DFT results

With DFT-LDA, we obtain for LaW2Si2C [P4/mmm] a D(E) averaged from about 0.4 eV below to about 0.4 eV above E_F of 0.466 states/eV per atom.

Calculations on Fe_Mo (site 2 of 4) in intermetallic VMo7 [P4/mmm, No. 123] (1 in 28) with GGA-PBEsol yield a D(E) averaged from about 0.4 eV below to about 0.4 eV above E_F of 0.616 states/eV per atom, a near-E_F spin polarization of 6.99 %, a total spin magnetic moment of the cell of 2.409 μB and a maximum spin magnetic moment on a single atom of 2.127 μB.

Calculations on HfSn7B4N4 [Cm, No. 8] with GGA-PBEsol yield a D(E) averaged from about 0.4 eV below to about 0.4 eV above E_F of 0.269 states/eV per atom.

Calculations on neutral V_Ru (site 2 of 3) in intermetallic Ta2Ru5Al3 [P-1, No. 2] (30-atom cell) with r²SCAN+SOC yield a D(E) averaged from about 0.4 eV below to about 0.4 eV above E_F of 0.420 states/eV per atom.